compound  symmetry  system  functional  result
Sc2NbVAl4Sb4  C222  -0.8% biaxial strain in the (010) plane  GGA-PBEsol  longest distance from Al to its first shell of neighbours 3.564 Å; strain normal to the (010) plane 0.316 %
Al₅WTi₂  Pmm2  (001) in-plane biaxial strain of -2%  GGA-PBEsol  longest distance from Al to its first shell of neighbours 2.943 Å; strain normal to the (001) plane 1.961 %
La2YAl3O9  Cmmm  +0.8% biaxial strain in the (001) plane  GGA-PBE  longest distance from Al to its first shell of neighbours 1.926 Å; strain normal to the (001) plane -0.573 %
Al₂Co₂Ti₃  C2/m  (001) in-plane biaxial strain of +0.75%  GGA-PBEsol  longest distance from Al to its first shell of neighbours 3.222 Å; strain normal to the (001) plane -0.827 %
CoNiAl2  Cmmm  -0.5% biaxial strain in the (001) plane  GGA-PBEsol  longest distance from Al to its first shell of neighbours 2.890 Å; strain normal to the (001) plane 0.600 %
AlAuCl₄  C2/m  external pressure of 2 GPa  PBE+D3(BJ)  longest distance from Al to its first shell of neighbours 2.349 Å; change in volume -9.117 %
AlAg₆Sb  Pmm2  +2% uniaxial strain parallel to [010]  GGA-PBE  longest distance from Al to its first shell of neighbours 3.080 Å; mean transverse strain -0.858 %
Ga2AlP3  C222  +1.5% biaxial strain in the (010) plane  GGA-PBE  longest distance from Al to its first shell of neighbours 2.393 Å; strain normal to the (010) plane -1.330 %
ordered Ga₀.₇₅Al₀.₂₅P  Amm2  -  GGA-PBE  longest distance from Al to its first shell of neighbours 2.381 Å
AlB₇P₈  Imm2  -  PBE+D3(BJ)  longest distance from Al to its first shell of neighbours 2.069 Å
Al₂Ti  Cmmm  +2% uniaxial strain parallel to [010]  GGA-PBE  longest distance from Al to its first shell of neighbours 2.929 Å; mean transverse strain -0.424 %
AlCr₂As  P2₁  (100) in-plane biaxial strain of +3%  GGA-PBEsol  longest distance from Al to its first shell of neighbours 3.124 Å; strain normal to the (100) plane -2.036 %
Al₂Sn  Immm  (010) in-plane biaxial strain of -0.8%  GGA-PBE  longest distance from Al to its first shell of neighbours 3.195 Å; strain normal to the (010) plane 0.474 %
Cu2InAlO4  C2/m  -0.5% uniaxial strain along [100]  GGA-PBEsol  longest distance from Al to its first shell of neighbours 1.971 Å
Ga₂AlInS₆  Cm  +0.75% uniaxial strain parallel to [010]  GGA-PBEsol  longest distance from Al to its first shell of neighbours 2.537 Å; mean transverse strain -0.220 %
GaAlB₂N₄  Amm2  -1% uniaxial strain parallel to [001]  GGA-PBEsol  longest distance from Al to its first shell of neighbours 1.848 Å; mean transverse strain 0.301 %
AlGaInP₃  Imm2  (001) in-plane biaxial strain of +1%  GGA-PBE  longest distance from Al to its first shell of neighbours 2.409 Å; strain normal to the (001) plane -0.969 %
InAlLa₂GeSi  Imm2  -1.5% uniaxial strain parallel to [100]  GGA-PBEsol  longest distance from Al to its first shell of neighbours 2.442 Å; mean transverse strain 0.486 %
Al₂B₂N₃P  Pmm2  external pressure of 2 GPa  rev-vdW-DF2  longest distance from Al to its first shell of neighbours 1.947 Å; change in volume -5.150 %
AlB3N4  Imm2  at 1.5 GPa  PBE+D3(BJ)  longest distance from Al to its first shell of neighbours 1.693 Å; change in volume -4.378 %
AlInAsSb  Pmm2  (001) in-plane biaxial strain of +1%  GGA-PBE  longest distance from Al to its first shell of neighbours 2.682 Å; strain normal to the (001) plane -1.015 %
AlGa₂ScO₆  Cm  (001) in-plane biaxial strain of +1.5%  DFT-LDA  longest distance from Al to its first shell of neighbours 2.044 Å; strain normal to the (001) plane -0.929 %
Al₂In₂N₃As  Cm  +2.4% uniaxial strain parallel to [010]  GGA-PBEsol  longest distance from Al to its first shell of neighbours 2.060 Å; mean transverse strain -0.693 %
Ga3Al3P5As  Pmm2  +0.5% uniaxial strain along [100]  GGA-PBE  longest distance from Al to its first shell of neighbours 2.464 Å; mean transverse strain -0.118 %